Calculated properties

Within r2SCAN+rVV10, BiInS [#62] is found to have a computed band gap of 0.85 eV.